First-principles data

At the GGA-PBEsol level, BeZnGeTe4 (I-4) shows a shear modulus (Hill average) of 23.83 GPa, a Young's modulus (Hill average) of 59.41 GPa, an elastic constant C11 of 58.65 GPa, an elastic constant C12 of 26.53 GPa, an elastic constant C13 of 29.64 GPa and an elastic constant C33 of 63.57 GPa. When SiO2 (amorphous) is measured, the band gap is 8.9 eV (approximate). According to r²SCAN0, SiO2 (C2/m) has a computed band gap of 9.82 eV. According to r²SCAN, NiPt (R-3m) (-0.5% biaxial strain in the (11-20) plane) (remark: without LO-TO splitting) has a highest zone-center phonon of 238 cm⁻¹. At the r²SCAN level, AuCuGa2O4 (P-6m2) (at 8 GPa) (remark: without LO-TO splitting) shows a highest zone-center phonon of 784 cm⁻¹. At the HSE level, WMo3N4 (P-6m2) (+0.8% uniaxial strain along [11-20]) shows a computed band gap of 0.00 eV. According to PET-OMat-S (machine-learned potential), TiNiCuZn (F-43m) has a formation energy of -0.27 eV per atom. At the SevenNet-l3i5 (machine-learned potential) level, ZrNaPO5 (C2/c) shows a formation energy of -2.68 eV per atom. According to MACE-MPA-0 (machine-learned potential), MgCd2ZnSe4 (R3m) has a shear modulus (Hill average) of 15.88 GPa, a Young's modulus (Hill average) of 42.50 GPa, an elastic constant C11 of 69.77 GPa, an elastic constant C12 of 32.88 GPa, an elastic constant C13 of 28.08 GPa and an elastic constant C33 of 77.34 GPa. At the HSE level, Hf2ZrCuN (P4/mmm) shows a lowest optical phonon at the zone centre (negative if imaginary) of 93.93 cm⁻¹. At the r²SCAN+D3(BJ) level, BiNO2F6 (Cmmm) (at 3 GPa) (remark: without LO-TO splitting) shows a highest zone-center phonon of 2455 cm⁻¹. According to PET-OMat-S (machine-learned potential), CaSrGe2Se4 (P2/m) (-1.2% biaxial strain in the (001) plane) has an energy relative to the unstrained cell of 1.906 meV/atom and a mean in-plane stress, positive in tension of -0.980 GPa. At the GGA-PBEsol level, AuPN2 (I-42d) (remark: doubtful: the cell is unstable against strain in DFT) shows an elastic constant C11 of 291.6 GPa, an elastic constant C12 of 180.5 GPa, an elastic constant C13 of 176.6 GPa, an elastic constant C33 of 315.8 GPa and an elastic constant C44 of 75.94 GPa. According to vdW-DF3-opt1, BiAuOTe (Cmme) (at 4.5 GPa) has a volume of 20.5 Å³ per atom. At the LDA level, ZnPbMg2Se4 (I-42m) shows a bulk modulus of 46 GPa. According to optPBE-vdW, AlY2Cu3O6 (C2/m) (remark: doubtful: the cell and its end members may not have kept one structure) has an energy of mixing from CuAlO2 and CuYO2 in the R-3m structure of 68.29 meV/atom. According to PET-OMAD-S+D3(BJ) (machine-learned potential), TiAsPS6 (R3) has a formation energy of -0.55 eV per atom. According to r²SCAN, CuRhTiSi2 (I-4m2) has a volume of 14.0 Å³ per atom. According to r²SCAN+SOC, Pb4SiGe5 (Cm) has a volume of 29.1 Å³ per atom. Measurements on unstrained ZnS (8H, P63mc) find a band gap of 3.83 eV. At the HSE level, 8H-ZnS (-0.8% biaxial strain in the (11-20) plane) shows a computed band gap of 3.44 eV. According to GGA-PBEsol, Ag2GeMoN4 (I-4) (on the lattice of Na2GeMoN4) has a lowest optical phonon at the zone centre (negative if imaginary) of 38.26 cm⁻¹. According to GGA-PBEsol, MgCdZn2Te4 (P-4m2) has a lowest optical phonon at the zone centre (negative if imaginary) of 35.46 cm⁻¹. According to PET-OMAD-S+D3(BJ) (machine-learned potential), Bi4CaSrO8 (Cm) (-1.2% biaxial strain in the (100) plane) (remark: without LO-TO splitting) has a highest zone-center phonon of 650 cm⁻¹. According to HSE, Ca3GeO (Imma) (+2.25% biaxial strain in the (001) plane, other dimensions held) (remark: without LO-TO splitting) has a highest zone-center phonon of 361 cm⁻¹. At the vdW-DF3-opt2 level, SnCd (Pm-3m) shows a computed band gap of 0.00 eV.